Task: estimate the LAK on r²SCAN geometries result for an O atom (bonded to 3 Ga; 3.55 Å from the defect) at an O vacancy (charge +2; the missing O was bonded to 2 Ga and 1 Zn; nearest metals Ga at 2.2 Å, Zn at 2.5 Å, Ga at 2.9 Å, Ga at 3.0 Å and Ga at 3.2 Å) in amorphous mixed oxide of indium, gallium and zinc in the atomic proportions 1:4:1 (remark: such values missed their lab check; a learned potential made the glass; includes a lasting rearrangement of the glass).
Answer: oxygen-17 quadrupolar coupling C_Q 5.10 MHz

Task: estimate the PBE0-D3(BJ)//ωB97X-D3(BJ) result for the gas-phase dissociative electron attachment e⁻ + CoCp(NCMe) → CoCp⁻ + MeCN (NCMe: acetonitrile) (remark: not checked against measurements; a ground state's spin is unsure; a structure keeps a stray imaginary mode).
Answer: thermochemical threshold at 0 K 0.76 eV

Task: estimate the HSE06 ΔSCF on r²SCAN+rVV10 geometries result for a surface O atom (bonded to 3 La, and to Zr of the adsorbate; 0.3 Å below the adsorbate-free surface's top heavy atom) beside the adsorbed product of the step O-Zr(NEtMe)3* + H2O → O-Zr(NEtMe)2(OH)* + HNEtMe (earlier: Zr(NEtMe)4 binds at O-H and loses NEtMe as HNEtMe) on hydroxylated hexagonal La2O3(0001) with a surface OH concentration of 10.0 × 10¹⁴ cm⁻² (0.83 nm⁻² coverage) (remark: its lab check passed, but had no case like this; one of several forms of this termination; the surface is metastable, as it has a lower form; the substrate's O line converged slowly; the product may have lower forms; a little less sure, as it converged slowly).
Answer: O 1s binding energy shift relative to the substrate peak 1.12 eV

Q: What does optB88-vdW//rev-vdW-DF2 give for the reaction MoO2Cl2* + Si* → MoO2Cl* + SiCl* on Si-terminated Mo3Si(110) precovered with 11.8 O per nm² (slab area 1.35 × 10⁻¹⁴ cm² per cell) (remark: the same calculation in rev-vdW-DF2 missed its lab check on clean surfaces' barriers; the surface itself rearranges; the layer rearranges into a higher form than its reference, and a lower one may exist; an adsorbed state may be short-lived; the layer has a lower arrangement that the search missed; the barrier may be too high, as the path starts above the reactants' lowest state)?
A: The E_a,rev (from separately adsorbed products) is 4.56 eV.

Task: estimate the r²SCAN + Landauer transport result for P at the [1-10]-tilt Σ11 (332) symmetric grain boundary in fcc Cu (substitutional at Cu site, 3.34 solute atoms/nm²) (remark: this method missed its lab check on pure metals' clean boundaries; may not be converged).
Answer: solute contribution to the specific grain boundary resistance 0.192 fΩ m², resistance-area product 0.374 fΩ m², mean electron reflectivity 29.6 % and area-normalised Landauer conductance, G/A 0.7902 ×10¹⁵ S/m²

Q: What does r²SCAN on r²SCAN+rVV10 geometries give for an F atom (in C5HF6O2; bonded to C; one of 6 alike) of reacted hexafluoroacetylacetone (enol) (split into C5HF6O2 (on In) and H (on O)) on fluorinated bixbyite In2O3(111) at a bridging F coverage of 3.4 nm⁻² (0.56 nm⁻² coverage) (remark: other products may be lower)?
A: The ground-state Bader charge of F is -0.67 e, the net Bader charge of the core-ionized fluorine atom, core-hole charge included is 0.06 e, the screening electrons gained by the adsorbate with the core hole (Bader count, which overstates charge transfer) is 0.09 and the initial-state ΔBE(F 1s) range across like atoms (max − min) is 0.52 eV.

Task: estimate the PBEsol ΔSCF on r²SCAN+rVV10 geometries result for a C atom (in C6H18AlN3; bonded to 3 H and N; C-N 1.44 Å; one of 4 alike) of reacted Al(NMe2)3 (turned into C6H18AlClN3 (with Cl from the slab, on Si)) on Si(100)-(2×1) with the dangling bond of every dimer atom saturated by one Cl (0.85 nm⁻² coverage) (remark: its lab check passed, but had no case like this; other products may be lower).
Answer: E_B(C 1s) (adsorbate-free surface E_vac = 0, calibrated to one experimental line) 290.00 eV

Task: estimate the PBEsol result for the band of the rock of NH2 bonded to Si (the 3rd highest in wavenumber of 3 such; one mode per cell) at the reacting site after the step N-H* + Hf(NMe2)4 → N-Hf(NMe2)3* + HNMe2 on β-Si3N4(0001) surface terminated with 6.0 NH2 and 6.0 NH per nm² (computational cell 1.5 nm² in area) (remark: not checked against measurements; the product may have lower forms).
Answer: integrated IR absorption intensity per cell, polarised along the surface normal 3.3 km/mol